First-principles data

cubic ScHfRu2(111) surface in Fm-3m, No. 225 by r²SCAN+rVV10 -> surface energy 2.9 J/m²
cubic Sr3V5O12 in Ia-3d, No. 230 by hybrid DFT (HSE06) -> computed least direct gap 1.71 eV
AgO in P21/c by DFT (r2SCAN) -> net magnetic moment 0.0 μB per atom
orthorhombic TcAl2 in Fddd, No. 70 by DFT (r2SCAN) -> net magnetic moment 0.3 μB per atom
Lu2CdS4 in Fd-3m by r²SCAN+rVV10 -> bulk modulus 74 GPa
Zn8SbP7Se8S16 in Cm by evGW0 -> computed band gap 2.6 eV
hexagonal TiNi7 in P-6m2, No. 187 by DFT (r2SCAN) -> elongation of the equilibrium shape 1, flatness of the equilibrium shape 1.01, share of the equilibrium shape on its main form of face 35 %, mean surface energy of the equilibrium shape 2.29 J/m², formation energy of a 5 nm particle 0.052 eV per atom, sphericity of the equilibrium shape 0.95
monoclinic Fe2Al3Si3 in P2_1/c, No. 14 by DFT (r2SCAN) -> mean energy of a set of vacancies 1.08 eV
triclinic Bi6FeNb3O18 in P1, No. 1 by hybrid DFT (HSE06) -> computed band gap 3.6 eV
In3Ga5O12 in Ia-3d, interstitial Ag by the study of a defect (r²SCAN, against HSE06's band edges) -> defect's formation energy in mid-gap, under the growth that favours it 3.22 eV, interstitial's formation energy in mid-gap, from its element 3.22 eV
α-CdIn2Se4 by r²SCAN+rVV10 -> formation energy -0.7 eV per atom
α-NaFeO2-type KBiS2 by DFT (r2SCAN) -> density 4.76 g/cm³, energy above competing phases -69 meV/atom, cohesive energy 3.18 eV/atom
HgMn15O4F24 in Cm by r²SCAN+U -> volume 12 Å³ per atom
cubic PdInSb(111) surface in F-43m, No. 216 by DFT (r2SCAN) -> surface energy 0.6 J/m²
Nb3Sb2Te5 in I-43m, neutral Te vacancy by r²SCAN+rVV10 -> change of the net moment by a vacancy 0.00 μB
hexagonal ScTaN2 in P6_3/mmc, No. 194 by DFT (r2SCAN) -> volume 11 Å³ per atom
trigonal BaZnO2 in P3_121, No. 152 by hybrid DFT (HSE06) -> computed least direct gap 4.00 eV
monoclinic GdB3O6(10-1) surface in C2/c, No. 15 by DFT (r2SCAN) -> surface energy 0.5 J/m²
rhombohedral Ti3N2(11-20) surface in R-3c, No. 167 by r²SCAN+rVV10 -> work function 3.5 eV
SrPd2In5 in Immm, (121) surface by DFT (r2SCAN) -> surface energy 0.8 J/m²
monoclinic BaMo(AsO4)2 in C2/m, No. 12 by r²SCAN+U -> volume 15 Å³ per atom
triclinic Ga7Al24WN32 in P1, No. 1 by DFT (r2SCAN) -> formation energy -1.3 eV per atom
rhombohedral KZr4Te8 in R-3m, No. 166 by r²SCAN+rVV10 -> shear modulus 13 GPa, Young's modulus 31 GPa
hexagonal Hf3Sn(20-21) surface in P6_3/mmc, No. 194 by r²SCAN+rVV10 -> surface energy 1.9 J/m²
Sc5Te8 in C2/m by DFT (r2SCAN) -> bulk modulus 36 GPa
alpha-LiGaO2 in R-3m by DFT (r2SCAN) -> density 5.13 g/cm³, energy above competing phases 38 meV/atom, cohesive energy 4.70 eV/atom [observed: LiGaO2 (orthorhombic, Pna21): density = 4.175 g/cm³]
Zn5SeS4 in I-4m2 by r²SCAN+rVV10 -> density 4.45 g/cm³, energy above competing phases 6 meV/atom, cohesive energy 3.28 eV/atom
orthorhombic Fe2NiB(110) surface in Pnma, No. 62 by DFT (r2SCAN) -> surface energy 2.6 J/m²
trigonal Na2Al2O(BO3)2 in P-31c, No. 163 by DFT (r2SCAN) -> formation energy -2.8 eV per atom
orthorhombic ZnSiN2 in Pna21 by DFT (r2SCAN) -> density-of-states mass of the electrons 0.34 mₑ, density-of-states mass of the holes 4.13 mₑ, electrons' least distance to the next band, among the states near their edge 2.01 eV, electron mass in the lightest direction 0.33 mₑ, electron mass in the heaviest direction 0.38 mₑ, distance from the electrons' edge to the other spin's 0.00 eV
orthorhombic Sr3IrZn3 in Cmcm, No. 63 by r²SCAN+rVV10 -> formation energy -0.2 eV per atom
monoclinic Ba7Sr8NiO16(010) surface in C2/m, No. 12 by DFT (r2SCAN) -> surface energy 0.9 J/m²